* initially clean m-HfO2(-111) carrying 0.8 added HCl per nm², recoil ejection of Cl from the surface, kick along the outward normal to the Cl atom, which has 3 Cl-Hf bonds to the surface and is outermost, 1.31 nm² cell at 0 K, one trajectory after a recoil of 6.194 eV: r2SCAN molecular dynamics potential energy change at 8.8 fs 0.55 eV, potential energy change at 19.3 fs 1.46 eV, potential energy change at 29.8 fs 2.15 eV, potential energy change at 40.3 fs 2.64 eV, potential energy change at 52.3 fs 3.05 eV
* rhombohedral LaAlO3 (R-3c), interstitial H next to interstitial H, charge +2, Ci symmetry, local vibrational mode: the 3rd highest of 5, shared by the defect's H and H: HSE06 at r2SCAN's lattice harmonic wavenumber ν̃ 1160 cm^-1
* the reaction HCl* → Cl* + H* on Si-terminated Mo3Si(110) precovered with 8.9 Cl per nm², 1.35 nm² cell: harmonic transition-state theory on RPBE//rev-vdW-DF2 (remark: the layer rearranges into a higher form than its reference, and a lower one may exist) log10 of the rate constant of the forward reaction in s⁻¹ at 200 °C -8.9, log10 of the rate constant of the forward reaction in s⁻¹ at 300 °C -5.4, log10 of the rate constant of the forward reaction in s⁻¹ at 400 °C -2.9, log10 of the reverse rate constant in s⁻¹ at 300 °C, per site at unit coverages 3.7, log10 of the reactive uptake coefficient at 300 °C, excluding site blocking by the layer -19.6
* non-crystalline Ga-Zn oxide of metal composition Ga:Zn = 1:1, Ga atom (bonded to 4 O; 3.04 Å from the defect) at an O vacancy holding one H (charge +1; as H on metal; the missing O was bonded to 1 Ga and 2 Zn; nearest metals Zn at 1.7 Å, Zn at 2.0 Å, Ga at 2.9 Å, Ga at 3.0 Å and Ga at 3.4 Å): HSE06 on r2SCAN geometries (remark: such values missed their lab check; a learned potential made the glass) nuclear quadrupole coupling constant C_Q of ⁷¹Ga 15.0 MHz
* monoclinic gallium(III) oxide, Ga-site Zr paired with Ga-site Zn, in its lowest form at each charge: r2SCAN (remark: the supercell may bias an open shell's anisotropy; not checked against measurements) rate of change of the formation energy with equibiaxial tensile strain in (001), charge +1, Fermi level at the top of the valence band -224 meV/%, ∂E_form/∂ε for [100] uniaxial loading with free lateral relaxation, tensile strain positive, charge +1, Fermi energy at the VBM -60 meV/%
* a-Ta3N5, reaction Ta-N + HBr → Ta-Br + H-N of one molecule with one Ta-N bond, at one 1.9 Å bond picked for a low transition state, with the attacked Ta bonded to 6 N, and the leaving N to 2 Ta at an angle of 145° to the bond: r2SCAN+rVV10 (remark: this method missed its lab check on reaction energies; a learned potential made the glass; other bonds change too; the search is unsure in glasses with a metal; the molecule splits at another bond first; the attacked bond doesn't fully break) product-state energy with the free molecule plus empty glass as the zero of energy (negative = more stable) -0.04 eV
* alpha-aluminum oxide (R-3c, #167), Al-site Si paired with O-site C, charge +2, spin 1/2, about C1 symmetry, nucleus: O with 1 Si at 1.78 Å and 3 Al at 1.86 to 2.13 Å, 2.63 Å from the atom with the most spin: r2SCAN on HSE06 geometries local spin population from Voronoi analysis 0.027 electrons
* gaseous OsOCl4, name: tetrachlorooxoosmium: G0W0@ωB97X-D3(BJ)//ωB97X-D3(BJ) (remark: not checked against measurements) binding energy of occupied level 1 counted down from the HOMO, degenerate levels counted once 10.4 eV, binding energy of occupied level 2 counted down from the HOMO, degenerate levels counted once 11.0 eV, binding energy of occupied level 3 counted down from the HOMO, degenerate levels counted once 11.8 eV, binding energy of occupied level 4 counted down from the HOMO, degenerate levels counted once 12.4 eV, binding energy of occupied level 5 counted down from the HOMO, degenerate levels counted once 13.3 eV, binding energy of occupied level 6 counted down from the HOMO, degenerate levels counted once 13.8 eV
* iridium monosilicide (Pnma, #62), Si-site Mg: PBEsol on r2SCAN geometries (remark: not checked against measurements) heat of solution of magnesium (references: bulk Mg and bulk Si) 1.68 eV
* Si(100)-(2×1):H,NH2 (one of each per dimer, NH2 at the same end of every dimer in a row), band of the bend of SiH bonded to three Si (2 modes per cell) at the reacting site before the step N-H* + SiMe3(NMe2) → N-SiMe3* + HNMe2, 1.2 nm² cell: rev-vdW-DF2 (remark: not checked against measurements) IR intensity per cell from the dynamic dipole normal to the surface 0.4 km/mol
* HfO2:Sc,Mo (6.25 and 3.12 cat%, respectively) in the monoclinic P21/c phase, stress-free, one quasi-random Hf29Sc2MoO64 cell: r2SCAN (remark: not checked against measurements) smallest of the three pseudocubic lattice parameters 5.106 Å, median of the three pseudocubic lattice parameters 5.173 Å, length of the longest pseudocubic cell edge 5.292 Å
* clean (110) surface of tungsten, surface W atom (bonded to 10 W, and to F of the adsorbate; 0.1 Å above the adsorbate-free surface's top heavy atom; one of 3 alike) beside intact adsorbed WF6, coverage 0.88 per nm²: PBEsol ΔSCF on r2SCAN+rVV10 geometries (remark: its lab check passed, but had no case like this; at best metastable, as a reacted form is lower) W 4f7/2 core-level binding energy relative to EF (calibrated against one experimental peak) 31.52 eV, W 4f7/2 CLS relative to the substrate component 0.13 eV
* substrate-free Hf0.5Zr0.5O2 film with a thickness of 5 cation layers, cut parallel to the (111) plane of the polar Pca21 crystal, polar axis c, Hf and Zr in alternate planes, with 1 × (O²⁻ added on the positive face and O²⁻ taken off on the negative face) per 45 Å² cell: r2SCAN+rVV10 (remark: not checked against measurements; includes the effect of the field from its faces' net charge) slab energy in excess of the bulk crystal divided by the total area of both surfaces 1.656 J m⁻², energy measured from that of the bulk P21/c monoclinic structure 507.8 meV per cation, E(film with charges on its faces) − E(bare film), per charge pair -0.036 eV
* a-InGaZnO4 surface with an areal OH density of 6.9 × 10¹⁴ cm⁻², reaction OH* + H2O2 → OOH* + H2O (surface group's replacement), 1.16 nm² cell: r2SCAN+rVV10 (remark: one patch of a glass that a learned potential made; so low a frequency is only rough) imaginary wavenumber of the transition state (lower limit) 124 cm^-1
* silicon carbide (P63mc, #186), substitutional Ge on the Si site at the Si-core vacancy-type Frank partial, 4H polytype, Burgers vector 1/4[0001], line along ⟨11-20⟩, fault plane (0001), lowest core structure found, one defect per 12.3 Å of line: HSE06 on r2SCAN geometries (remark: the same calculation in r2SCAN missed its lab check in Si) defect–dislocation interaction energy at defect charge q = 0, with attraction counted as positive 0.41 eV
* rutile (titania), Ti-site Mo, charge -1, spin 3/2, about D2h symmetry, nucleus: Ti with 6 O at 1.90 to 2.01 Å, 2.95 Å from the atom with the most spin, mean of 2 alike: r2SCAN on HSE06 geometries (remark: hardly checked against measurements for such a metal; the orbital term is left out, and may be large; in a test radical the isotropic part was over 25% off the all-electron value) axial component of the ⁴⁷Ti hyperfine tensor, (A∥ − a_iso)/2 -0.20 MHz